MACE-MPA-0 (machine-learned potential) gives Ti3Sn in Pm-3m (remark: without LO-TO splitting) a highest Γ-point phonon frequency of 187 cm^-1.

DFT (PBE) gives PtPdSi in P-62m (-1.5% biaxial strain in the (0001) plane, other dimensions held) (remark: without LO-TO splitting) a highest Γ-point phonon frequency of 397 cm^-1.

r2SCAN meta-GGA predicts that HfZrTi2Si4 in Pmmm (at 3 GPa) has a lattice parameter a of 3.741 Å, a lattice constant b of 4.368 Å, a lattice constant c of 7.689 Å, a D_calc of 6.314 g/cm^3, an average nearest-neighbour interatomic distance of 2.677 Å and a minimum first-shell distance around Hf of 2.671 Å.

DFT (PBE) predicts that CsMoO3 in Pm-3m (remark: doubtful) has a N(E) within ~0.2 eV of E_F of 0.236 states/eV per atom.

DFT-LDA predicts that SrFe2PbO6 in P4/mmm (at 2 GPa) has a cell volume per atom of 10.6 Å^3/atom.

MS2 predicts that aluminium arsenide has a hole effective mass m_h* harmonically averaged over directions of 0.284 m0.

DFT (PBE) predicts that YScSi2O7 in C2 (+2% biaxial strain in the (001) plane) has a cell volume per atom of 12.7 Å^3/atom.

DFT-LDA predicts that 1T-hafnium(IV) selenide (remark: without LO-TO splitting) has a highest Γ-point phonon frequency of 219 cm^-1.